When ZnMg₂N₂ in P3̄m1, No. 164 is calculated with MS2 (remark: doubtful), the hole effective mass m_h* harmonically averaged over directions is 0.885 m₀.